First-principles data

Crystal; Case; Theory; Remark; Result
Y2Si2O7 in the amorphous state; reaction Y-O + NH3 → Y-NH2 + H-O of one molecule with one Y-O bond, attack at the Y of one YO7 unit, on a typical 2.37 Å bond whose leaving O is linked to 1 Si and 2 Y at 87° and 129° to it; transition-state theory on r2SCAN+rVV10; "not checked against measurements; a learned potential made the glass; other bonds change too; may be several orders of magnitude too high; the search is unsure in glasses with a metal; rough, as the saddle's unstable mode wasn't resolved; the attacked bond doesn't fully break; no tunnelling or back reaction"; "log10 of the reaction rate constant k in s⁻¹ at 25 °C, starting from the molecular precursor state beside the bond 1.1; reaction rate per bond at 25 °C in equilibrium with a gas reservoir at 1 bar (log10 of the value in s⁻¹) -38.3"
amorphous SiO2 of low density; reaction Si-O + NH3 → Si-NH2 + H-O of one molecule with one Si-O bond, at one 1.61 Å bond picked as typical, with the attacked Si bonded to 4 O, and the leaving O to 2 Si at an angle of 146° to the bond; transition-state theory on r2SCAN+rVV10; "not checked against measurements; the glass is a bond-switching model; may be several orders of magnitude too high; rough, as the saddle's unstable mode wasn't resolved; the starting state may be no true minimum; no tunnelling or back reaction"; log10 of the reaction rate constant k in s⁻¹ at 25 °C, starting from the molecular precursor state beside the bond -24.7
outward diffusion of P at the Si-terminated TaSi2(10-12) surface; 1.0 P atoms/nm², from its most stable site up to 2.15 Å deep to that on the surface; r2SCAN+rVV10 + harmonic transition-state theory on rescaled rev-vdW-DF2 geometries and vibrations; "not checked against measurements; a host atom moved far off its site; metastable, as a structure with a displaced host atom lies over 1 eV lower; rough, as the saddle is mainly a motion of other atoms"; "log10 of the rate coefficient in 1/s at 200 °C 9.2; log10 of the rate coefficient in 1/s at 300 °C 9.8; log10 of the rate coefficient in 1/s at 400 °C 10.3"
outward diffusion of S at the Nb(110) surface; 1.6 S atoms/nm², from its most stable site 2.15 to 4.3 Å deep to that up to 2.15 Å deep; r2SCAN+rVV10 + harmonic transition-state theory on rescaled rev-vdW-DF2 geometries and vibrations; not checked against measurements; "log10 of the rate coefficient in 1/s at 200 °C -5.2; log10 of the rate coefficient in 1/s at 300 °C -2.1; log10 of the rate coefficient in 1/s at 400 °C 0.2"
inward diffusion of O at the Si/Ti-terminated Ti5Si3(0001) surface; 2.1 O atoms/nm², from its most stable site up to 2.15 Å deep to that 2.15 to 4.3 Å deep; RPBE + harmonic transition-state theory on rescaled rev-vdW-DF2 geometries and vibrations; not checked against measurements; "log10 of the rate coefficient in 1/s at 200 °C -12.8; log10 of the rate coefficient in 1/s at 300 °C -8.3; log10 of the rate coefficient in 1/s at 400 °C -5.2"
amorphous Zn2SiO4; reaction Si-O + H2 → Si-H + H-O of one molecule with one Si-O bond, at one 1.68 Å bond picked as typical, with the attacked Si bonded to 4 O, and the leaving O to 1 Si and 3 Zn at angles of 87°, 108° and 108° to the bond; transition-state theory on r2SCAN+rVV10; "not checked against measurements; a learned potential made the glass; other bonds change too; the search is unsure in glasses with a metal; reducing the cations instead may be far more favourable; the highest of 2 saddles; no tunnelling or back reaction"; "log10 of the reaction rate constant k in s⁻¹ at 400 °C, starting from the molecular precursor state beside the bond -5.6; reaction rate per bond at 400 °C in equilibrium with a gas reservoir at 1 bar (log10 of the value in s⁻¹) -12.5; log10 of the reaction rate constant k in s⁻¹ at 900 °C, starting from the molecular precursor state beside the bond 2.0; reaction rate per bond at 900 °C in equilibrium with a gas reservoir at 1 bar (log10 of the value in s⁻¹) -4.5"
H diffusion into the Mo(100) surface; from the most stable adsorbed state of H to its most stable absorbed state at depth ≤ 2.15 Å, at 1.3 atoms/nm², tunneling ignored; rev-vdW-DF2 + harmonic transition-state theory; "this method missed its lab check; rough, as the saddle is mainly a motion of other atoms"; "log10 of the rate coefficient in 1/s at 200 °C -1.1; log10 of the rate coefficient in 1/s at 300 °C 1.4; log10 of the rate coefficient in 1/s at 400 °C 3.1"
diffusion of N toward the bulk at the stepped Rh(211) surface; most weakly bound atom of a 9.9 atoms/nm² N adlayer (7 per cell), the rest remaining adsorbed, from its most stable subsurface site within 2.15 Å of the surface to its most stable site at a depth of 2.15–4.3 Å; r2SCAN+rVV10 + harmonic transition-state theory on rescaled rev-vdW-DF2 geometries and vibrations; "not checked against measurements; the slab may have a lower magnetic state; a whole plane shifted sideways, so it may depend on the slab's size"; "log10 of the rate coefficient in 1/s at 200 °C -2.6; log10 of the rate coefficient in 1/s at 300 °C 0.1; log10 of the rate coefficient in 1/s at 400 °C 2.0"